Crystal, System, Functional, Distance from Sc to its nearest bonded neighbour at the lowest-energy domain-wall site [angstrom], "net atomic charge of Sc from Bader analysis, most stable site at the DW [e]", Shortest bond length of Sc in the energetically favoured domain [angstrom], Bader partial charge of the scandium atom in its preferred domain [e]
substitutional Sc on the Al site at the 180° domain wall lying in the (21-30) plane of wurtzite AlN, "an IDB* with a kink every 2½ cells, whose step moves those kinks, at +4% biaxial strain across the polar axis, charge 0, one defect per 83 Å² of wall", r2SCAN+rVV10, 2.08, 1.91, 2.09, 1.91